Calculations on As1 Ga1 In1 N1 [Pm] with DFT (PBE) yield a density of states within about 0.4 eV of the Fermi level of 0.114 states/eV per atom and an energy of mixing from In2NAs and Ga2NAs in the Pmn21 structure of 6.143 meV/atom.

Calculations on Cd2 Hg1 Mg2 S1 Se4 [Pm] with r2SCAN meta-GGA (remark: doubtful: it includes the strain energy of another functional's geometry) yield an energy of formation of -0.94 eV per atom.

Calculations on neutral antisite zinc on the hafnium sublattice in C15 HfZn2 (zinc-rich, 24 atoms/cell) with r2SCAN meta-GGA yield a defect formation energy of -0.33 eV.

Calculations on the (100) alpha-TiPt surface (6.9 Å thick) with DFT (PBEsol) yield a density of states within about 0.2 eV of the Fermi level of 1.250 states/eV per atom.

Calculations on a neutral antimony-site vacancy in Na3 O3 Sb1 [I-43m] (28-atom host supercell) with DFT (PBEsol) yield a net spin moment of the cell of 3 μB and a largest spin moment on one atom of 0.669 μB.

With PBE+D3(BJ), we obtain for an ultrathin sheet of Bi1 Sb1 Se1 Te2 [R3m] (1-layer) (remark: doubtful) an ionization potential of 5.08 eV.

With DFT (PBE), we obtain for the (11-20) Pd1 Se1 Te1 surface [P3m1] (7.9 Å thick) a work function of 4.67 eV.

Calculations on a neutral Te-on-Ir antisite (site 1 of 3) in Ir3Te4Se4 [P-1] (33-atom cell, from the pure elements) with DFT (PBEsol) yield a defect formation energy of 1.81 eV.

With HSE06@PBE, we obtain for the (010) Ge4 Se3 Sn2 Te3 surface [Cm] (6.3 Å thick) a calculated band gap of 0.93 eV.

With DFT (PBE), we obtain for substitutional scandium on the titanium site (site 2 of 2) in ordered TiSi0.75Ge0.25 [Fmmm] (1 out of 16) (remark: doubtful: it includes the strain energy of another functional's geometry) a substitution energy of 0.13 eV.

With DFT (PBEsol), we obtain for sodium metaborate (NaBO2) [P2_1/c] a mean electron mass of 0.60 electron masses.

With HSE03, we obtain for the (100) Pb1 Se5 Sn4 surface [I4/mmm] (8.5 Å thick) an electron affinity of 3.58 eV.